Simulation summary

Σ11(113) grain boundary in copper, modeled in a 3-fold cell with carbon in interstice 1 and host atoms replaced by carbon at the large-volume site and sulfur at the small-volume site by LDA (SIESTA, on a learned potential's structure, single-ζ) => specific resistance γ_R 1.055 fΩ m²
B hopping along Si⁰-Si³⁺-O at a Si(110)/SiO2 interface, model A (entry 34: Si-Si 2.42 Å, Si-O-Si 143°) at -1.2% strain by HSE06 (CP2K, on a learned potential's structure) => hop reaction energy (E_FS − E_IS) 0.786 eV, diffusion barrier 1.37 eV
Σ7(123) grain boundary in Ir with substitutional S at the tight site by PET-MAD (a learned potential) => segregation energy per defect -0.138 eV, GB expansion e_GB 0.894 Å
W Σ5(310) grain boundary with P at interstitial site 1 by r2SCAN (VASP, on a learned potential's structure, mesh ang: 32) => segregation energy per defect -3.06 eV
Se-on-Si defect in atomic layer 3 (site 4, next to 4 Si atoms) of the Si/amorphous Ti0.50Si0.50 junction, sample 14 by HSE06 + SOC => energy of segregation from the bulk -1.87 eV, electron SBH shift -0.357 eV
a (20-21) grain boundary in Ru with O for its roomy atom by PET-MAD (a learned potential) => segregation energy per defect -0.314 eV, grain-boundary energy γ_GB 0.614 J/m², GB expansion e_GB 0.695 Å
Σ19(116) grain boundary in Cu with C at interstitial site 2, substitutional C at the loose site and a vacancy at the tight site by PET-MAD (a learned potential) => segregation energy per defect -1.13 eV, grain-boundary energy γ_GB -0.109 J/m², GB expansion e_GB 0.611 Å
O-doped Mo Σ7(123) grain boundary (structure II, interstitial position 3) by r2SCAN (our DFT code, relaxing) => segregation energy per defect -3.11 eV, GB expansion e_GB 0.406 Å, specific resistance γ_R 0.9528 fΩ m²
O/Ac(111) by PET-MAD (a learned potential) => adsorption energy of oxygen at a coverage of 1/4 ML -6.77 eV, E_ads(O) from 1/4 to 1/2 ML -6.61 eV, differential O adsorption energy from 1/2 to 1 ML -5.92 eV, ω_⊥ of adsorbed O at θ = 1/4 ML 283 cm^-1
oxygen adlayer formed by exposing Nb(110) to 3 langmuirs of O2 at 350 K by kinetic Monte Carlo on r2SCAN (our DFT code) => θ_O 0.091 ML
oxygen on a monolayer of Ru on Pt(111), after 3 L of O2 at 350 K by the mean of r2SCAN and BEEF-vdW => adsorption energy of the last-adsorbed oxygen atoms -2.62 eV, mean adsorption energy of oxygen -3.02 eV
oxygen on Ir(111) at -2.5% strain by PET-MAD (a learned potential) => adsorption energy of oxygen at a coverage of 1/4 ML -2.67 eV, E_ads(O) from 1/4 to 1/2 ML -2.24 eV, differential O adsorption energy from 1/2 to 1 ML -0.782 eV, ω_⊥ of adsorbed O at θ = 1/4 ML 526 cm^-1
S-doped Cu Σ3(112) GB (substitution at the compact site) by PET-MAD (a learned potential) => segregation energy per defect -0.00345 eV, grain-boundary energy γ_GB 0.652 J/m², GB expansion e_GB 1.18 Å
sample 4 of silicon contacted by amorphous Ti0.50Si0.50 with the Si atom at site 4 of plane 2 (adjacent to 1 Ti and 4 Si) replaced by In by DFT (r2SCAN) => excess volume introduced by the dopant 4.51 Å3, remaining energy difference once the dopant is removed 0.00051 eV, magnitude of the residual volume change after removing the dopant 0.092 Å3
the insertion of SiCl(CH3) into H3Si-Cl by OrbMol (a learned potential, on PBE0 structures) => E_bind of the complex 19.51 kJ mol⁻¹, barrier to insertion 10.21 kJ mol⁻¹, energy change of the reaction -184.45 kJ mol⁻¹
S substituting for Si in the film (site 5, 6 Ti and 2 Si neighbors) of the amorphous Ti0.50Si0.50/Si contact (wide sample 4) by r2SCAN (VASP, relaxed) => energy of segregation from the bulk -2.47 eV, electron SBH shift 0.0199 eV, excess volume introduced by the dopant 1.59 Å3
selenium replacing silicon at site 1 (surrounded by 1 Ge and 3 Si) in atomic layer 5 of sample 4 of an amorphous Ti0.33(Si,Ge)0.67 contact on Si0.5Ge0.5 by HSE06 + SOC => energy of segregation from the bulk -0.214 eV, electron SBH shift -0.629 eV
Cu Σ11(113) GB with O segregated to interstitial site 1 in a 4× supercell by DFT (r2SCAN) => segregation energy per defect -0.719 eV, grain-boundary energy γ_GB 0.0845 J/m², GB expansion e_GB 0.271 Å, specific resistance γ_R 0.3011 fΩ m²
B-on-Si defect in atomic layer 3 (site 1, next to 4 Si atoms) of the Si/amorphous Ti0.50Si0.50 junction, sample 23 by PET-MAD (a learned potential, unrelaxed) => energy of segregation from the bulk -0.275 eV
Rh Σ5(210) GB with interstitial S (site 1) and substitutional Si (large-volume site) by PET-MAD (a learned potential) => segregation energy per defect -0.815 eV, GB expansion e_GB 1.70 Å
S hop along Si2+–O–Si4+ (Si(001)/SiO2 interface, model A, crossing 15, θ(Si–O–Si) = 142°) by HSE06 (VASP, on relaxed structures) => ΔE_f referenced to the same atom in the Si crystal 1.14 eV, diffusion barrier 0.863 eV
substitutional B on Ge site 5 in plane 1 of the Si0.5Ge0.5/amorphous Ti0.50(Si,Ge)0.50 interface (4 Ti and 2 Ge neighbors, wide sample 9) by a tunnelling model on HSE06 + SOC => decimal logarithm of the specific contact resistivity in ohm cm² -9.05
S/C co-doped Ru (10-15) grain boundary (S: interstitial site 1 + loose substitutional site, C: tight substitutional site) by PET-MAD (a learned potential) => segregation energy per defect -1.11 eV, grain-boundary energy γ_GB 0.0762 J/m², GB expansion e_GB 1.04 Å
oxygen on -2%-strained Re_ML/Ru(0001) by BEEF-vdW (VASP, free layers: 2, layers: 6) => adsorption energy of oxygen at a coverage of 1/4 ML -3.17 eV, E_ads(O) from 1/4 to 1/2 ML -3.01 eV, work function change at 1/4 ML 0.17 eV, ω_⊥ of adsorbed O at θ = 1/4 ML 551 cm^-1